{"formula": "C15 LuRh2", "sg": "Fd-3m", "xc": "r2SCAN", "number of electrons in occupied 5d states per Lu atom": 2.0, "centroid of the occupied Lu 5d PDOS (EF = 0) [eV]": -2.76, "number of electrons in occupied 4f states per Lu atom": 14, "centroid of the occupied Lu 4f PDOS (EF = 0) [eV]": -4.87, "number of electrons in occupied 4d states per Rh atom": 8.3, "centroid of the occupied Rh 4d PDOS (EF = 0) [eV]": -2.73}
{"formula": "Mn1 Mo6 Te6", "sg": "C2/m, #12", "xc": "r2SCAN+rVV10", "principal component of the electric field gradient at the manganese site [×10²¹ V/m²]": -4.83, "quadrupole asymmetry parameter for manganese": 0.30, "absolute value of eQV_zz/h at the manganese nucleus [MHz]": 38.5, "highest-frequency Mn NQR line [MHz]": 11.4}
{"formula": "Ag1 Ir5 La8", "sg": "I-4, #82", "xc": "r2SCAN", "partial DOS of La 5d states at EF per eV and La atom": 0.28, "partial DOS of La 4f states at EF per eV and La atom": 0.034, "partial DOS of Ir 5d states at EF per eV and Ir atom": 0.083, "partial DOS of Ag 4d states at EF per eV and Ag atom": 0.018}
{"formula": "plutonium ditelluride", "sg": "P4/nmm, #129", "xc": "r2SCAN+rVV10", "worst-axis ρ0λ [×10⁻¹⁶ Ω m²]": 377, "spin polarization P of the electric current [%]": -53}
{"formula": "half-Heusler HfCoAs", "xc": "r2SCAN", "V/N [Å³ per atom]": 16.0}
{"formula": "Ag1 Mg5 Rh4", "sg": "P4/mmm, #123", "xc": "r2SCAN", "Bader partial charge averaged over Mg sites [e]": 1.58, "Bader partial charge averaged over Rh sites [e]": -1.69, "Bader partial charge averaged over Ag sites [e]": -1.13}
{"formula": "Cr2 Na2 S6 Sn1", "sg": "C2/m, #12", "xc": "r2SCAN", "total magnetic moment per atom [μB/atom]": 0.00}
{"formula": "Ga3 Mg1 Y1", "sg": "Cmcm, #63", "xc": "r2SCAN", "average imaginary part of the interband relative permittivity (800–2500 nm)": 21}
{"formula": "B4 Ir5 Sr2", "sg": "Fmmm, #69", "xc": "r2SCAN", "400–700 nm absorption cross section per volume of a sphere in water in the small-particle limit [μm²/μm³]": 15, "700–1350 nm absorption cross section per volume of a sphere in water in the small-particle limit [μm²/μm³]": 4.8}
{"formula": "Hf2 Mn1 Zr1", "sg": "Cmcm, #63", "xc": "r2SCAN", "nearest-neighbour Hf–Mn distance [Å]": 2.78, "nearest-neighbour Zr–Mn distance [Å]": 2.90}
{"formula": "Ge1 Mg1 Rh1", "sg": "P4/nmm, #129", "xc": "r2SCAN", "average imaginary part of the interband relative permittivity (800–2500 nm)": 17}
{"formula": "Ge7 Nb10", "sg": "P-31m, #162", "xc": "r2SCAN", "number of electrons in occupied 4d states per Nb atom": 4.3, "centroid of the occupied Nb 4d PDOS (EF = 0) [eV]": -2.66, "number of electrons in occupied 4s states per Ge atom": 1.2, "centroid of the occupied Ge 4s PDOS (EF = 0) [eV]": -9.71, "number of electrons in occupied 4p states per Ge atom": 2.8, "centroid of the occupied Ge 4p PDOS (EF = 0) [eV]": -3.76}
{"formula": "Cl4 Hg1 Pa1", "sg": "Imma, #74", "xc": "HSE06", "calculated smallest direct band-gap energy Eg,dir [eV]": 2.23}
{"formula": "Li4 Mn1 O6 Pd1", "sg": "C2, #5", "xc": "HSE06", "max. abs. magnetic moment per Mn atom (within atomic spheres) [Bohr magnetons]": 2.65}
{"formula": "YbAl2Ge2", "sg": "P-3m1", "xc": "r2SCAN", "bulk modulus [GPa]": 68}
{"formula": "C12H8Br2GeN2", "sg": "C2/c", "xc": "r2SCAN+rVV10", "E(VB) − E(VB−1) [eV]": 0.05}
{"formula": "C14H30N2O14", "sg": "P-1", "xc": "r2SCAN+rVV10", "electron effective mass m* [m0]": 8.60}
{"formula": "C7H4AsF7N4S3", "sg": "P-1", "xc": "r2SCAN+rVV10", "Bader partial charge averaged over C sites [e]": 0.26, "Bader partial charge averaged over H sites [e]": 0.09, "Bader partial charge averaged over As sites [e]": 3.26, "Bader partial charge averaged over N sites [e]": -1.52, "Bader partial charge averaged over S sites [e]": 1.86, "Bader partial charge averaged over F sites [e]": -0.70}
{"formula": "CsNaBi", "sg": "P-1", "xc": "r2SCAN+rVV10", "hole mass along an axis tilted 9° from [1−10] [m0]": 0.63, "hole mass 12° off the ab-plane normal [m0]": 2.5, "hole mass along an axis tilted 8° from [110] [m0]": 3.9}
{"formula": "S5 Sr1 U2", "sg": "P2_1/c, #14", "xc": "r2SCAN", "volume magnetization μ0M [T]": 0.25}
{"formula": "Zr2TaZn6", "sg": "P6/mmm", "xc": "r2SCAN", "N(EF) [per eV per atom]": 0.67}
{"formula": "SrPuO2I", "sg": "P21/m", "xc": "HSE06", "calculated electronic band gap [eV]": 2.91}
{"formula": "Ag3 Ga2 In2", "sg": "C2/m, #12", "xc": "r2SCAN", "plasma frequency ωp [eV]": 6.09, "root-mean-square Fermi velocity [×10⁵ m/s]": 9.98, "product of resistivity and mean free path [×10⁻¹⁶ Ω m²]": 14.1, "plasma frequency along the direction where it is lowest [eV]": 5.46, "maximum plasma frequency [eV]": 7.03, "ρλ along the most favorable axis [×10⁻¹⁶ Ω m²]": 11.2}
{"formula": "Ba1 Ga1 In1 Rh2", "sg": "P4/nmm, #129", "xc": "r2SCAN", "nearest-neighbour Rh–Ga distance [Å]": 2.52, "nearest-neighbour Rh–In distance [Å]": 2.73, "nearest-neighbour Ba–Rh distance [Å]": 3.35}